Calculated properties

Crystal & Symmetry & Functional & E$_{form}$ [eV per atom] \\
\hline
ordered In$_{0.5}$Ga$_{0.5}$P$_{0.5}$Sb$_{0.5}$ & Cm, no. 8 & PET-OMAD-S (machine-learned potential) & -0.12 \\